PbSe in Cmcm | HSEsol | calculated bandgap energy 1.18 eV [expt.: PbSe (NaCl type, Fm-3m): band gap = 0.26 eV (at L)]